First-principles data

(321) barium telluride surface (Pm-3m, No. 221), BaTe-terminated, with BaTe beneath, from the bulk band edges / DFT-HSE06 / ionization energy: 4.11 eV; vs experimental value: BaTe (cubic, Fm-3m): ionisation energy 4.8 eV (298 K, photoelectric threshold)
(001) ZnGeAsP surface (Cc, No. 9), terminated by half a plane of AsP, with ZnGe beneath, from the bulk band edges / DFT-HSE06 / ionization energy: 5.51 eV